First-principles data

Formula; Symmetry; Functional; Formation energy [eV per atom]
rhombohedral BaAu4Sb2; R-3m, No. 166; DFT-PBEsol; -0.4